r²SCAN predicts that Mg3MnScN4 (C2/m) has a density of 3.62 g/cm³, an energy above competing phases of 124 meV/atom, a cohesive energy of 4.54 eV/atom and a states at Fermi level of 0.14 per eV per atom.